With AM05, we obtain for Na<sub>4</sub>Zn (space group I4/mmm, #139) (remark: doubtful) a density of states within about 0.2 eV of the Fermi level of 0.430 states/eV per atom.